{"formula": "tetragonal Dy2SnSe", "sg": "I41/amd, no. 141", "xc": "r²SCAN", "bulk modulus K [GPa]": 67}
{"formula": "monoclinic CoP2", "sg": "P21/c, no. 14", "xc": "r2SCAN+rVV10", "bulk modulus K [GPa]": 180}
{"formula": "Hf4BN2", "sg": "R-3m", "xc": "GGA-PBEsol", "bulk modulus K [GPa]": 200}
{"formula": "orthorhombic Y4CdS2", "sg": "Cmcm, no. 63", "xc": "GGA-PBEsol", "bulk modulus K [GPa]": 77}
{"formula": "orthorhombic NiOsO4", "sg": "Cmmm, no. 65", "xc": "r²SCAN", "bulk modulus K [GPa]": 198}
{"formula": "monoclinic MgPd16Si15", "sg": "Cm, no. 8", "xc": "r²SCAN", "bulk modulus K [GPa]": 157}
{"formula": "orthorhombic LiCu2O2", "sg": "Pnma, no. 62", "xc": "r²SCAN", "bulk modulus K [GPa]": 101}
{"formula": "Cr3Si-type Mo3Os", "xc": "r2SCAN+rVV10", "bulk modulus K [GPa]": 312}
{"formula": "monoclinic ordered GdTa0.125Nb0.875O4", "sg": "C2, no. 5", "xc": "r²SCAN", "bulk modulus K [GPa]": 146}
{"formula": "cubic TiFeBe2", "sg": "Fm-3m, no. 225", "xc": "r²SCAN", "bulk modulus K [GPa]": 134}
{"formula": "Pd5Bi2", "sg": "C2/m", "xc": "r2SCAN+rVV10", "bulk modulus K [GPa]": 134}
{"formula": "YRh2", "sg": "Fd-3m", "xc": "r²SCAN", "bulk modulus K [GPa]": 167}
{"formula": "BaLaAlO4", "sg": "P212121", "xc": "r²SCAN", "bulk modulus K [GPa]": 113}
{"formula": "monoclinic K8Pb3SnCl16", "sg": "C2/m, no. 12", "xc": "r2SCAN+rVV10", "bulk modulus K [GPa]": 21}
{"formula": "orthorhombic LiSc(CN2)2", "sg": "Pbcn, no. 60", "xc": "r2SCAN+rVV10", "bulk modulus K [GPa]": 76}
{"formula": "IrNb9S20", "sg": "P-1", "xc": "r2SCAN+rVV10", "bulk modulus K [GPa]": 42}
{"formula": "Mg2InTaO6", "sg": "R3", "xc": "r²SCAN", "bulk modulus K [GPa]": 169}
{"formula": "CdGeN2", "sg": "Pmc21", "xc": "r²SCAN", "bulk modulus K [GPa]": 160}
{"formula": "tetragonal CoSn2", "sg": "I4/mcm, no. 140", "xc": "GGA-PBEsol", "bulk modulus K [GPa]": 119}
{"formula": "triclinic (NH3OH)2C4O4N10·H2O", "sg": "P-1, no. 2", "xc": "r2SCAN+rVV10", "bulk modulus K [GPa]": 26}
{"formula": "Zn16NbW7O32", "sg": "C2", "xc": "r2SCAN+U", "bulk modulus K [GPa]": 93}
{"formula": "cubic ordered Ta0.5Nb0.5Tc", "sg": "Fm-3m, no. 225", "xc": "r²SCAN", "bulk modulus K [GPa]": 262}
{"formula": "orthorhombic Ni3(AsO4)2", "sg": "Cmce, no. 64", "xc": "r2SCAN+U", "bulk modulus K [GPa]": 151}
{"formula": "hexagonal Ge2Sb2Te5", "sg": "P-3m1", "xc": "r2SCAN+rVV10", "bulk modulus K [GPa]": 37, "experiment": "bulk modulus 44 GPa (trigonal, Birch-Murnaghan fit)"}
{"formula": "monoclinic SeOF2", "sg": "P21, no. 4", "xc": "r2SCAN+rVV10", "bulk modulus K [GPa]": 21}
{"formula": "triclinic CrTe8Se7O32", "sg": "P1, no. 1", "xc": "r²SCAN", "bulk modulus K [GPa]": 27}
{"formula": "CdV2O6", "sg": "Pnma", "xc": "r²SCAN", "bulk modulus K [GPa]": 97}
{"formula": "rhombohedral YHfAs2", "sg": "R-3m, no. 166", "xc": "r²SCAN", "bulk modulus K [GPa]": 106}
{"formula": "trigonal InRu2O6", "sg": "P-3m1, no. 164", "xc": "r²SCAN", "bulk modulus K [GPa]": 141}
{"formula": "rhombohedral TaV2C2", "sg": "R-3m, no. 166", "xc": "LDA", "bulk modulus K [GPa]": 267}
{"formula": "Cr3Si-type Nb3Si", "xc": "r²SCAN", "bulk modulus K [GPa]": 186}
{"formula": "tetragonal La5GaSn2", "sg": "I4/mcm, no. 140", "xc": "r²SCAN", "bulk modulus K [GPa]": 43}